Q: What does r2SCAN give for LiCaFeO3 [C2]?
A: The mean distance from the Ca site to its 6 nearest neighbours is 2.322 Å.

Task: estimate the r2SCAN result for monoclinic BaCaTiSe4 [No. 11].
Answer: mean distance from the Ca site to its 6 nearest neighbours 3.072 Å